Computed values

* tetragonal HgCa$_2$NSb [P4/mmm]: SCAN average DOS within approximately ±0.2 eV of the Fermi level 0.274 states/eV per atom